Task: estimate the PBEsol+D3 result for willemite-II silicon nitride.
Answer: K0 252 GPa
Experiment gives Si3N4 (β, P63/m) a bulk modulus of 234 GPa.

Task: estimate the DFT-PBEsol result for cubic perovskite potassium bismuthate (Pm-3m) (at 2 GPa).
Answer: K0 107 GPa

Task: estimate the RPBE result for antiperovskite SnSc3C.
Answer: K0 95 GPa

Task: estimate the MACE-MPA-0 (machine-learned potential) result for RhBaSrO4 (I4mm).
Answer: K0 99 GPa

Task: estimate the DFT-PBE result for tungsten.
Answer: K0 304 GPa
Experiment gives it a bulk modulus of 311 GPa (bcc).

Task: estimate the MACE-MPA-0 (machine-learned potential) result for ScYbSi2 (Amm2).
Answer: K0 73 GPa

Task: estimate the MEAM (force field) result for Al (Fm-3m).
Answer: K0 80 GPa
Measurements on it find a bulk modulus of 75.2 GPa.

Task: estimate the PET-OMAD-S (machine-learned potential) result for ordered Nb0.5Ta0.5Si (Amm2).
Answer: K0 173 GPa